gaseous N(OH)⁻, doublet, anion of: hydroxonitrogen
functional: ωB97X-D3(BJ)
remark: more diffuse functions might bind the anion more; the ion is at best metastable
interatomic distance d(N-O): 1.441 Å

gaseous NO⁻, triplet, anion of: nitric oxide
functional: ωB97X-D3(BJ)
interatomic distance d(N-O): 1.254 Å

product complex of the gas-phase oxygen transfer RhCl(PF3) + N2O → RhOCl(PF3) + N2, 2S+1 = 3
functional: ωB97X-D3(BJ)
N–O distance (bond broken in the reaction): 2.83 Å
N-O Mayer bond order (bond broken by the reaction): 0.00
distance between the Rh and O atoms that become bonded in the reaction: 1.76 Å
Rh–O Mayer BO (bond made in the reaction): 1.48

transition state of the gas-phase oxygen transfer RhCp + N2O → RhOCp + N2, triplet PES
functional: ωB97X-D3(BJ)
r_N–O (breaking bond): 1.56 Å
breaking-bond N-O MBO: 0.74
incipient Rh–O bond distance: 1.98 Å
Rh–O Mayer bond order (forming bond): 0.63